Computed values

## aminated monoclinic HfO2(001) surface carrying 3.8 μ-NH2 and 3.8 μ-OH groups per nm², etch step *Hf + *NH2 + HF(g) + H2O(g) → *Hf-F + H2O(g) + NH3(g) (HF turning NH2 into NH3, with H2O as the proton's relay), A = 1.06 nm² per surface cell
r²SCAN+rVV10 results
remark: not checked against measurements; the surface is metastable, as it has a lower form
Ea from the adsorbed state: 0.11 eV
transition state energy with respect to the separated reactants: -1.15 eV
activation energy of the reverse reaction, measured from the adsorbed products: 1.02 eV

## H atom transfer from adsorbed CH3CHNCH3 to the Al-terminated RuAl(100) surface, leaving CH3CNCH3*
r²SCAN+rVV10//rev-vdW-DF2 results
remark: the same calculation in rev-vdW-DF2 missed its lab check
activation barrier relative to the adsorbed reactant: 0.47 eV
transition-state energy relative to the gas-phase reactant: -0.86 eV